DFT results

[DFT (r2SCAN)] Mg2MoB6 in No. 191: states at the Fermi level per eV per atom of its element (Mo 4d) = 0.55, states at the Fermi level per eV per atom of its element (B 2p) = 0.099
[DFT (r2SCAN)] TbAl4 in No. 74: states at the Fermi level per eV per atom of its element (Tb 5d) = 0.33, states at the Fermi level per eV per atom of its element (Al 3p) = 0.18
[DFT (r2SCAN)] MgPd14Pt in P4/mmm: states at the Fermi level per eV per atom of its element (Pd 4d) = 1.22, states at the Fermi level per eV per atom of its element (Pt 5d) = 1.32
[DFT (r2SCAN)] Co16Ni13 in I-43m: states at the Fermi level per eV per atom of its element (Co 3d) = 0.63, states at the Fermi level per eV per atom of its element (Ni 3d) = 0.79
[r2SCAN+rVV10] Y8PdGe3Te4 in R-3m: states at the Fermi level per eV per atom of its element (Y 4d) = 0.66, states at the Fermi level per eV per atom of its element (Pd 4d) = 0.16, states at the Fermi level per eV per atom of its element (Ge 4s) = 0.004, states at the Fermi level per eV per atom of its element (Ge 4p) = 0.13, states at the Fermi level per eV per atom of its element (Te 5s) = 0.007, states at the Fermi level per eV per atom of its element (Te 5p) = 0.061
[DFT (r2SCAN)] CuAg2Al6 in Immm: states at the Fermi level per eV per atom of its element (Cu 3d) = 0.057, states at the Fermi level per eV per atom of its element (Ag 4d) = 0.036, states at the Fermi level per eV per atom of its element (Al 3p) = 0.31
[DFT (r2SCAN)] VNiRh2 in No. 166: states at the Fermi level per eV per atom of its element (V 3d) = 0.42, states at the Fermi level per eV per atom of its element (Ni 3d) = 0.81, states at the Fermi level per eV per atom of its element (Rh 4d) = 0.57
[DFT (r2SCAN)] BaY5Zn6 in No. 65: states at the Fermi level per eV per atom of its element (Ba 5d) = 0.82, states at the Fermi level per eV per atom of its element (Y 4d) = 1.06, states at the Fermi level per eV per atom of its element (Zn 3d) = 0.013
[r2SCAN+rVV10] SrCaNiZn in No. 160: states at the Fermi level per eV per atom of its element (Sr 4d) = 0.59, states at the Fermi level per eV per atom of its element (Ca 3d) = 0.40, states at the Fermi level per eV per atom of its element (Ni 3d) = 0.38, states at the Fermi level per eV per atom of its element (Zn 3d) = 0.009
[r2SCAN+rVV10] LaCoIn2Te in No. 123: states at the Fermi level per eV per atom of its element (La 5d) = 0.17, states at the Fermi level per eV per atom of its element (La 4f) = 0.067, states at the Fermi level per eV per atom of its element (Co 3d) = 0.12, states at the Fermi level per eV per atom of its element (In 5s) = 0.010, states at the Fermi level per eV per atom of its element (In 5p) = 0.24, states at the Fermi level per eV per atom of its element (Te 5s) = 0.004
[DFT (r2SCAN)] Y2Fe4Co13 in No. 160: states at the Fermi level per eV per atom of its element (Y 4d) = 0.47, states at the Fermi level per eV per atom of its element (Fe 3d) = 0.37, states at the Fermi level per eV per atom of its element (Co 3d) = 0.78
[DFT (r2SCAN)] YNi4Zn in No. 216: states at the Fermi level per eV per atom of its element (Y 4d) = 0.18, states at the Fermi level per eV per atom of its element (Ni 3d) = 0.76, states at the Fermi level per eV per atom of its element (Zn 3d) = 0.004
[DFT (r2SCAN)] La2Rh3Al5 in Ibam: states at the Fermi level per eV per atom of its element (La 5d) = 0.73, states at the Fermi level per eV per atom of its element (La 4f) = 0.075, states at the Fermi level per eV per atom of its element (Rh 4d) = 0.38, states at the Fermi level per eV per atom of its element (Al 3p) = 0.41
[DFT (r2SCAN)] Mn2Fe in No. 63: states at the Fermi level per eV per atom of its element (Mn 3d) = 0.52, states at the Fermi level per eV per atom of its element (Fe 3d) = 0.47
[DFT (r2SCAN)] ScPd4Ga2Al in No. 166: states at the Fermi level per eV per atom of its element (Sc 3d) = 0.61, states at the Fermi level per eV per atom of its element (Pd 4d) = 0.23, states at the Fermi level per eV per atom of its element (Ga 4s) = 0.093, states at the Fermi level per eV per atom of its element (Ga 4p) = 0.45, states at the Fermi level per eV per atom of its element (Al 3p) = 0.21
[DFT (r2SCAN)] Sc6SbAs2Te3 in C2/m: states at the Fermi level per eV per atom of its element (Sc 3d) = 0.71, states at the Fermi level per eV per atom of its element (Sb 5s) = 0.005, states at the Fermi level per eV per atom of its element (Sb 5p) = 0.073, states at the Fermi level per eV per atom of its element (As 4s) = 0.003, states at the Fermi level per eV per atom of its element (As 4p) = 0.034, states at the Fermi level per eV per atom of its element (Te 5s) = 0.003
[DFT (r2SCAN)] Tb11Ni4In9 in No. 65: states at the Fermi level per eV per atom of its element (Tb 5d) = 0.65, states at the Fermi level per eV per atom of its element (Ni 3d) = 0.26, states at the Fermi level per eV per atom of its element (In 5s) = 0.033, states at the Fermi level per eV per atom of its element (In 5p) = 0.28
[DFT (r2SCAN)] Hf2B3 in No. 63: states at the Fermi level per eV per atom of its element (Hf 5d) = 0.45, states at the Fermi level per eV per atom of its element (B 2p) = 0.072
[DFT (r2SCAN)] Pt6Cu5Si in No. 71: states at the Fermi level per eV per atom of its element (Pt 5d) = 0.33, states at the Fermi level per eV per atom of its element (Cu 3d) = 0.19, states at the Fermi level per eV per atom of its element (Si 3p) = 0.22
[DFT (r2SCAN)] Li2ScNpS4 in No. 10: states at the Fermi level per eV per atom of its element (Sc 3d) = 0.024, states at the Fermi level per eV per atom of its element (Np 6d) = 0.016, states at the Fermi level per eV per atom of its element (Np 5f) = 0.13, states at the Fermi level per eV per atom of its element (S 3p) = 0.008
[DFT (r2SCAN)] Ag2MnS3 in No. 9: states at the Fermi level per eV per atom of its element (Ag 4d) = 0.16, states at the Fermi level per eV per atom of its element (Mn 3d) = 0.49, states at the Fermi level per eV per atom of its element (S 3p) = 0.47
[DFT (r2SCAN)] Ni12CuZn3 in No. 123: states at the Fermi level per eV per atom of its element (Ni 3d) = 0.73, states at the Fermi level per eV per atom of its element (Cu 3d) = 0.28, states at the Fermi level per eV per atom of its element (Zn 3d) = 0.023
[DFT (r2SCAN)] Zr3PdSb7 in No. 62: states at the Fermi level per eV per atom of its element (Zr 4d) = 0.47, states at the Fermi level per eV per atom of its element (Pd 4d) = 0.12, states at the Fermi level per eV per atom of its element (Sb 5s) = 0.020, states at the Fermi level per eV per atom of its element (Sb 5p) = 0.18
[DFT (r2SCAN)] CaMg8Ir4 in No. 139: states at the Fermi level per eV per atom of its element (Ca 3d) = 0.37, states at the Fermi level per eV per atom of its element (Ir 5d) = 0.83